Relaxed structures from a DFT study of atomic H adsorbed on Mo(321) precovered with 12.6 NH per nm²

They can include metastable forms and reference structures, such as a clean host or a free molecule. Learned potentials proposed many of the starting structures, and made any amorphous part.

A slab (H15Mo66N14), relaxed in rev-vdW-DF2 with the first 30 atoms held:
95
Lattice="9.9571 0 0 -1.9914 11.1768 0 0 0 25" pbc="T T F"
Mo 0 0 6
Mo 7.966 1.863 6
Mo 5.974 3.726 6
Mo 3.983 5.588 6
Mo 1.991 7.451 6
Mo 0 9.314 6
Mo 2.987 0.532 6.841
Mo 0.996 2.395 6.841
Mo 8.961 4.258 6.841
Mo 6.97 6.121 6.841
Mo 4.978 7.983 6.841
Mo 2.987 9.846 6.841
Mo 5.974 1.065 7.683
Mo 3.983 2.927 7.683
Mo 1.991 4.79 7.683
Mo 0 6.653 7.683
Mo 7.966 8.516 7.683
Mo 5.974 10.379 7.683
Mo 8.961 1.597 8.525
Mo 6.97 3.46 8.525
Mo 4.978 5.322 8.525
Mo 2.987 7.185 8.525
Mo 0.996 9.048 8.525
Mo -0.996 10.911 8.525
Mo 3.983 0.266 9.366
Mo 1.991 2.129 9.366
Mo 0 3.992 9.366
Mo 7.966 5.854 9.366
Mo 5.974 7.717 9.366
Mo 3.983 9.58 9.366
Mo 6.966 0.805 10.192
Mo 4.972 2.669 10.192
Mo 2.978 4.533 10.19
Mo 0.981 6.4 10.187
Mo -1.01 8.261 10.187
Mo 6.962 10.132 10.184
Mo 0.006 1.321 11.046
Mo 7.963 3.189 11.046
Mo 5.975 5.048 11.05
Mo 3.978 6.909 11.042
Mo 1.99 8.762 11.046
Mo 0.01 10.634 11.043
Mo 4.995 0.014 11.912
Mo 2.991 1.882 11.921
Mo 1 3.745 11.898
Mo -0.99 5.601 11.916
Mo 6.971 7.489 11.919
Mo 4.986 9.329 11.913
Mo 8.07 0.521 12.782
Mo 6.072 2.378 12.772
Mo 4.064 4.223 12.794
Mo 2.072 6.084 12.799
Mo 0.064 7.928 12.807
Mo 8.061 9.836 12.787
Mo 1.016 1.201 13.634
Mo 8.948 3.009 13.626
Mo 6.969 4.923 13.649
Mo 4.935 6.746 13.627
Mo 2.931 8.605 13.628
Mo 0.948 10.448 13.622
N 7.152 1.531 14.338
N 5.275 3.494 14.287
N 3.286 5.362 14.298
N 1.276 7.22 14.318
N -0.716 9.089 14.297
N 7.143 10.823 14.348
Mo 5.7 0.003 14.377
Mo 5.734 9.283 14.373
Mo 3.754 1.827 14.469
Mo 1.758 3.723 14.505
Mo -0.251 5.591 14.494
Mo 7.7 7.467 14.515
N 2.313 0.516 15.105
N 0.303 2.401 15.114
N 8.27 4.245 15.106
N 6.253 6.152 15.122
N 4.304 8.032 15.1
N 2.319 9.887 15.11
H 9.384 0.023 15.274
H 7.343 1.899 15.281
H 5.274 3.671 15.301
H 3.378 5.476 15.316
H 1.298 7.411 15.328
H -0.615 9.198 15.316
H 0.956 4.81 15.776
N 3.031 3.007 15.917
N -1.042 6.802 15.943
H 2.079 0.354 16.091
H 0.09 2.236 16.106
H 8.076 4.065 16.099
H 6.022 5.936 16.1
H 4.08 7.861 16.086
H 2.079 9.722 16.093
H 2.652 2.662 16.808
H 8.566 6.41 16.826

A slab (H15Mo66N14), relaxed in rev-vdW-DF2 with the first 30 atoms held:
95
Lattice="9.9571 0 0 -1.9914 11.1768 0 0 0 25" pbc="T T F"
Mo 0 0 6
Mo 7.966 1.863 6
Mo 5.974 3.726 6
Mo 3.983 5.588 6
Mo 1.991 7.451 6
Mo 0 9.314 6
Mo 2.987 0.532 6.841
Mo 0.996 2.395 6.841
Mo 8.961 4.258 6.841
Mo 6.97 6.121 6.841
Mo 4.978 7.983 6.841
Mo 2.987 9.846 6.841
Mo 5.974 1.065 7.683
Mo 3.983 2.927 7.683
Mo 1.991 4.79 7.683
Mo 0 6.653 7.683
Mo 7.966 8.516 7.683
Mo 5.974 10.379 7.683
Mo 8.961 1.597 8.525
Mo 6.97 3.46 8.525
Mo 4.978 5.322 8.525
Mo 2.987 7.185 8.525
Mo 0.996 9.048 8.525
Mo -0.996 10.911 8.525
Mo 3.983 0.266 9.366
Mo 1.991 2.129 9.366
Mo 0 3.992 9.366
Mo 7.966 5.854 9.366
Mo 5.974 7.717 9.366
Mo 3.983 9.58 9.366
Mo 6.966 0.81 10.188
Mo 4.965 2.665 10.191
Mo 2.973 4.528 10.194
Mo 0.983 6.401 10.188
Mo -1.006 8.265 10.183
Mo 6.969 10.127 10.191
Mo 0.004 1.328 11.048
Mo 7.959 3.19 11.048
Mo 5.963 5.041 11.047
Mo 3.987 6.9 11.043
Mo 2 8.765 11.035
Mo 0.01 10.636 11.04
Mo 4.995 0.006 11.917
Mo 2.99 1.872 11.924
Mo 0.987 3.755 11.934
Mo -0.996 5.619 11.901
Mo 6.983 7.477 11.917
Mo 4.999 9.324 11.892
Mo 8.047 0.526 12.78
Mo 6.062 2.36 12.792
Mo 4.047 4.206 12.811
Mo 2.07 6.064 12.806
Mo 0.102 7.965 12.785
Mo 8.066 9.848 12.776
Mo 0.995 1.175 13.633
Mo 8.976 3.062 13.629
Mo 6.93 4.872 13.633
Mo 4.932 6.739 13.622
Mo 2.944 8.616 13.613
Mo 0.961 10.447 13.63
N 7.14 1.521 14.349
N 5.273 3.496 14.306
N 3.335 5.415 14.299
N 1.29 7.213 14.294
N -0.802 8.993 14.336
N 7.153 10.852 14.331
Mo 5.69 0.005 14.439
Mo 7.726 7.434 14.364
Mo 5.724 9.294 14.365
Mo 3.736 1.831 14.483
Mo -0.244 5.59 14.5
Mo 1.756 3.733 14.625
N 2.296 0.503 15.104
N 0.29 2.382 15.118
N 8.252 4.278 15.111
N 6.307 6.172 15.099
N 4.307 8.014 15.082
N 2.301 9.862 15.115
H 9.34 0.035 15.275
H 7.398 1.91 15.267
H 5.259 3.652 15.324
H 3.311 5.483 15.326
H 1.408 7.328 15.31
H -0.613 9.318 15.296
H 4.962 10.401 15.694
N 3.03 2.973 15.958
N 0.905 4.958 15.992
H 2.079 0.365 16.098
H 0.05 2.191 16.099
H 8.053 4.08 16.1
H 6.08 6.011 16.086
H 4.077 7.881 16.072
H 2.076 9.645 16.093
H 2.811 2.737 16.933
H 0.576 4.643 16.914
